trigonal Cd₆SSe₅ (space group P31m); SevenNet-0 (machine-learned potential); ΔH_f -0.63 eV atom⁻¹
orthorhombic trinickel aluminide (space group Pmmn); HSE06 (remark: doubtful: it includes the strain energy of another functional's geometry); ΔH_f -0.34 eV atom⁻¹; vs experimental value: Ni3Al (Pm-3m): formation enthalpy = -153.1 kJ/mol